DFT results

Compound; Case; Theory; Remark; Result
amorphous In-Ga-Zn oxide (In:Ga:Zn = 10:1:1); 6 Zn atoms, defect-free, quenched sample 3; LAK on r2SCAN geometries; "such values missed their lab check; a learned potential made the glass"; "mean absolute C_Q(⁶⁷Zn) (all sites) 16.2 MHz; average magnitude of C_Q(⁶⁷Zn) for the 3 Zn atoms bonded to 4 O 19.2 MHz; average magnitude of C_Q(⁶⁷Zn) for the 3 Zn atoms bonded to 5 O 13.2 MHz"
a-InGaZnO₄ (cooling rate 270 K/ps); 24 Zn atoms, defect-free, melt-quenched sample 2; HSE06 on r2SCAN geometries; "such values missed their lab check; a learned potential made the glass"; "mean absolute C_Q(⁶⁷Zn) (all sites) 26.9 MHz; average magnitude of C_Q(⁶⁷Zn) for the 19 Zn atoms bonded to 4 O 25.0 MHz; average magnitude of C_Q(⁶⁷Zn) for the 3 Zn atoms bonded to 5 O 22.6 MHz"
amorphous In-Ga-Zn-O (In:Ga:Zn = 2:1:2); 28 Zn atoms, defect-free, melt-quenched sample 4; HSE06 on r2SCAN geometries; "such values missed their lab check; a learned potential made the glass"; "mean absolute C_Q(⁶⁷Zn) (all sites) 22.1 MHz; average magnitude of C_Q(⁶⁷Zn) for the 22 Zn atoms bonded to 4 O 22.4 MHz; average magnitude of C_Q(⁶⁷Zn) for the 5 Zn atoms bonded to 5 O 19.6 MHz"
amorphous In-Ga-Zn-O (In:Ga:Zn = 2:2:1); 14 Zn atoms, defect-free, melt-quenched sample 2; HSE06 on r2SCAN geometries; "such values missed their lab check; a learned potential made the glass"; "mean absolute C_Q(⁶⁷Zn) (all sites) 20.0 MHz; average magnitude of C_Q(⁶⁷Zn) for the 11 Zn atoms bonded to 4 O 22.0 MHz; average magnitude of C_Q(⁶⁷Zn) for the 3 Zn atoms bonded to 5 O 12.9 MHz"
amorphous In-Ga-Zn-O (In:Ga:Zn = 1:2:1); 18 Zn atoms, defect-free, melt-quenched sample 1; LAK on r2SCAN geometries; "such values missed their lab check; a learned potential made the glass"; "mean absolute C_Q(⁶⁷Zn) (all sites) 25.5 MHz; average magnitude of C_Q(⁶⁷Zn) for the 12 Zn atoms bonded to 4 O 26.3 MHz; average magnitude of C_Q(⁶⁷Zn) for the 6 Zn atoms bonded to 5 O 23.9 MHz"
amorphous In-Ga-Zn-O (In:Ga:Zn = 4:2:3); 24 Zn atoms, defect-free, melt-quenched sample 5; LAK on r2SCAN geometries; "such values missed their lab check; a learned potential made the glass"; "mean absolute C_Q(⁶⁷Zn) (all sites) 21.0 MHz; average magnitude of C_Q(⁶⁷Zn) for the 19 Zn atoms bonded to 4 O 21.4 MHz; average magnitude of C_Q(⁶⁷Zn) for the 5 Zn atoms bonded to 5 O 19.3 MHz"
amorphous In-Ga-Zn oxide (In:Ga:Zn = 1:3:2); 24 Zn atoms, defect-free, quenched sample 4; HSE06 on r2SCAN geometries; "such values missed their lab check; a learned potential made the glass"; "mean absolute C_Q(⁶⁷Zn) (all sites) 20.6 MHz; average magnitude of C_Q(⁶⁷Zn) for the 20 Zn atoms bonded to 4 O 20.9 MHz; average magnitude of C_Q(⁶⁷Zn) for the 4 Zn atoms bonded to 5 O 18.9 MHz"
amorphous In-Ga-Zn-O (In:Ga:Zn = 2:3:1); 12 Zn atoms, defect-free, melt-quenched sample 2; HSE06 on r2SCAN geometries; "such values missed their lab check; a learned potential made the glass"; "mean absolute C_Q(⁶⁷Zn) (all sites) 22.3 MHz; average magnitude of C_Q(⁶⁷Zn) for the 9 Zn atoms bonded to 4 O 21.0 MHz; average magnitude of C_Q(⁶⁷Zn) for the 3 Zn atoms bonded to 5 O 26.4 MHz"
amorphous In-Ga-Zn oxide (In:Ga:Zn = 1:1:2); 36 Zn atoms, defect-free, quenched sample 4; r²SCAN; "such values missed their lab check; a learned potential made the glass"; "mean absolute C_Q(⁶⁷Zn) (all sites) 22.6 MHz; average magnitude of C_Q(⁶⁷Zn) for the 25 Zn atoms bonded to 4 O 22.3 MHz; average magnitude of C_Q(⁶⁷Zn) for the 9 Zn atoms bonded to 5 O 17.6 MHz"
amorphous In-Ga-Zn-O (In:Ga:Zn = 5:1:6); 36 Zn atoms, defect-free, melt-quenched sample 4; HSE06 on r2SCAN geometries; "such values missed their lab check; a learned potential made the glass"; "mean absolute C_Q(⁶⁷Zn) (all sites) 20.6 MHz; average magnitude of C_Q(⁶⁷Zn) for the 28 Zn atoms bonded to 4 O 21.1 MHz; average magnitude of C_Q(⁶⁷Zn) for the 8 Zn atoms bonded to 5 O 19.0 MHz"
amorphous In-Ga-Zn-O (In:Ga:Zn = 5:1:3); 24 Zn atoms, defect-free, melt-quenched sample 2; HSE06 on r2SCAN geometries; "such values missed their lab check; a learned potential made the glass"; "mean absolute C_Q(⁶⁷Zn) (all sites) 21.7 MHz; average magnitude of C_Q(⁶⁷Zn) for the 17 Zn atoms bonded to 4 O 24.4 MHz; average magnitude of C_Q(⁶⁷Zn) for the 7 Zn atoms bonded to 5 O 15.2 MHz"
amorphous In-Ga-Zn-O (In:Ga:Zn = 4:1:1); 12 Zn atoms, defect-free, melt-quenched sample 2; HSE06 on r2SCAN geometries; "such values missed their lab check; a learned potential made the glass"; "mean absolute C_Q(⁶⁷Zn) (all sites) 30.9 MHz; average magnitude of C_Q(⁶⁷Zn) for the 6 Zn atoms bonded to 4 O 28.5 MHz; average magnitude of C_Q(⁶⁷Zn) for the 3 Zn atoms bonded to 5 O 25.7 MHz"